First-principles data

Task: estimate the rev-vdW-DF2 result for CaPb₂I₆ [R-3m].
Answer: density ρ 5.38 g/cm^3 and decomposition energy ΔEd (compound minus competing phases) 2 meV per atom

Task: estimate the DFT (PBE) result for H in Al containing 1000 ppm Y at 150 °C.
Answer: diffusion barrier 0.152 eV and Eb of the trap 0.236 eV

Q: What does r²SCAN+rVV10 give for the (01-13) surface of Cd2OCl2 [P-3m1]?
A: The E_surf is 0.2 J m⁻².

Q: What does r2SCAN meta-GGA give for K₂CdSiO₄ [Pc]?
A: The density ρ is 3.72 g/cm^3 and the E_coh is 4.56 eV per atom.